Simulation summary

A neutral Cd vacancy in AgCuCdGeSe4 in I-4 was studied in r2SCAN+rVV10, where its vacancy-induced change in total magnetic moment equals 0.00 μB. Within r2SCAN+rVV10, a neutral Bi vacancy in K5TlBi4S10 in R-3m is found to have a vacancy-induced change in total magnetic moment of 1 μB. V(O)^0 in Li3BiZn2O6 in C2/m, monoclinic was studied in r2SCAN+rVV10, where its vacancy-induced change in total magnetic moment equals 0.00 μB. V(Ga)^0 in Ag3Ga3Te2O12 in Ia-3d, cubic was studied in r²SCAN, where its vacancy-induced change in total magnetic moment equals 3 μB. Within r²SCAN, V(N)^0 in Hf11Nb5N16 in P-6m2, hexagonal is found to have a vacancy-induced change in total magnetic moment of 0.00 μB. Within r²SCAN, V(N)^0 in Sr3BN3 in P4/mmm, tetragonal is found to have a vacancy-induced change in total magnetic moment of 0.00 μB. Within r²SCAN, V(N)^0 in ZnB4N4 in P-3m1, trigonal is found to have a vacancy-induced change in total magnetic moment of 0.00 μB. Within r²SCAN, V(Cu)^0 in Hf8CuAu3 in P4/mmm, tetragonal is found to have a vacancy-induced change in total magnetic moment of 0.00 μB. Within r2SCAN+rVV10, V(Ag)^0 in Ag2S3 in Fdd2, orthorhombic is found to have a vacancy-induced change in total magnetic moment of 0.00 μB.